Cu3 P1 S4 (P-43m) by HSE → Poisson's ratio (Hill average) 0.318, longitudinal speed of sound in a polycrystal 5.368 km/s, transverse speed of sound in a polycrystal 2.773 km/s, elastic Debye temperature 355.3 K
Ga1 In3 Se2 Y4 (Pm) by HSE → density of states within about 0.2 eV of the Fermi level 0.194 states/eV per atom
Co2 Ge2 Y1 (I4/mmm) by GGA-PBEsol → volume 15.2 Å³/atom
C4 Hf3 Mo1 (Pm-3m) by PET-OMAD-S (machine-learned potential) → longitudinal speed of sound in a polycrystal 6.168 km/s, transverse speed of sound in a polycrystal 3.639 km/s, elastic Debye temperature 529.7 K
Bi1 V1 Zr1 (I4/mmm) by GGA-PBEsol → bulk modulus 85 GPa
Cu3 Ta1 Ti2 (Pmmm) by HSE (remark: doubtful: it relaxed to a cell whose proportions differ from the given one's by over 8%) → formation energy 0.11 eV/atom
F1 H2 K2 Na1 (Cm), under biaxial strain of +1.2% in the (001) plane by r²SCAN → energy relative to the unstrained cell 0.773 meV/atom, mean in-plane stress, positive in tension 0.551 GPa
Zn5STe4 (I-4) by LDA → hole mass (harmonic mean over directions) 0.226 m_e, shear modulus (Hill average) 28.26 GPa, Young's modulus (Hill average) 73.30 GPa, elastic constant C11 91.86 GPa, elastic constant C12 40.86 GPa
Pt1 Ru2 Ta1 (I-4m2) by r²SCAN-L → density of states within about 0.2 eV of the Fermi level 0.678 states/eV per atom, mean Fermi velocity 3.880 10⁵ m/s
C1 N2 Ti6 Zr3 (C2/m), under biaxial strain of +1.6% in the (001) plane by GGA-PBEsol → volume 15.3 Å³/atom
AuVO3 (Cm) by PET-OMAD-S (machine-learned potential) → bulk modulus 85 GPa
Ag2 Fr1 Rb1 Te2 (P-3m1), pressurized to 3 GPa by TPSS → calculated smallest direct gap 0.727 eV
As1 In1 O3 (Pna2_1) by r²SCAN (remark: without LO-TO splitting) → highest zone-center phonon frequency 682 cm-1
C15 TaV2, ε_[110] = -1%, uniaxial by PET-OMat-S (machine-learned potential) → lowest optical phonon at the zone centre (negative if imaginary) 147.4 cm⁻¹
Ag1 W4 (I4/m) by GGA-PBEsol → shear modulus (Hill average) 83.72 GPa, Young's modulus (Hill average) 227.6 GPa, elastic constant C11 382.6 GPa, elastic constant C12 172.7 GPa, elastic constant C13 234.6 GPa, elastic constant C33 383.6 GPa
Al3 In1 P2 Sb2 (Cm) by HSE → calculated smallest direct gap 1.736 eV
Hf2 La1 Zn1 (P4/mmm) by AM05 (remark: without LO-TO splitting) → highest zone-center phonon frequency 166 cm-1
ZrNbSe4 (I-4m2), -1.5% uniaxial strain along [001] by PET-OMAD-S (machine-learned potential) → energy relative to the unstrained cell 1.174 meV/atom, uniaxial stress, positive in tension -1.149 GPa
Ba1 La1 O5 Ti2 (P4/mmm) by GGA-PBEsol → phonon-limited resistivity at 300 K 34.1 μΩ cm
Mg1 Pt1 Si1 (F-43m) by HSE12 → density of states within about 0.2 eV of the Fermi level 0.352 states/eV per atom, mean Fermi velocity 11.17 10⁵ m/s, shear modulus (Hill average) 29.49 GPa, Young's modulus (Hill average) 81.92 GPa, elastic constant C11 164.3 GPa, elastic constant C12 102.2 GPa
C4 Hf2 Mo1 Zr1 (Pmmm) by r²SCAN → density 10.25 g/cm³, mean distance to the nearest neighbour 2.264 Å, lattice constant a 3.231 Å, lattice constant b 4.580 Å, lattice constant c 6.484 Å, mean distance from the Hf site to its 6 nearest neighbours 2.289 Å
tetragonal scheelite BiVO4, uniaxial [001] strain of +2%, laterally clamped by HSE → calculated band gap 3.38 eV
Ge2 Pb5 Sn1 (R3m) by optB88-vdW (remark: doubtful: it includes the strain energy of another functional's geometry) → formation energy 0.26 eV/atom
As1 In5 N2 P1 Sb1 (Cm) by r²SCAN → density of states within about 0.2 eV of the Fermi level 0.087 states/eV per atom
Cd1 Ga1 Sc2 (Fm-3m) by r²SCAN → density of states within about 0.2 eV of the Fermi level 0.720 states/eV per atom, mean Fermi velocity 3.052 10⁵ m/s
Au1 Mo1 Zr2 (Fm-3m), under biaxial strain of +2% in the (001) plane by PET-OMat-S (machine-learned potential) → volume 19.5 Å³/atom
TiAgAl6 (P4/mmm) by HSE (remark: without LO-TO splitting) → highest zone-center phonon frequency 314 cm-1
Ca2 N2 Y1 (C2/m) by HSE12s → volume 19.9 Å³/atom
Mg1 S3 Te2 Zn4 (Imm2), ε_[100] = +2%, uniaxial by GGA-PBEsol (remark: doubtful) → mean electronic relative permittivity 6.870, long-wavelength refractive index (mean over directions) 2.621
Ta2ZnAl (Amm2), +2% biaxial strain in the (001) plane by r²SCAN → longest distance from Ta to its first shell of neighbours 3.067 Å, strain normal to the (001) plane -1.542 %
As1 Sc1 Se3 (P2_1/m) by SCAN+rVV10 (remark: doubtful: it includes the strain energy of another functional's geometry) → formation energy -0.99 eV/atom
Al2 Mg1 Se4 (I-42m) by HSE → calculated band gap 3.09 eV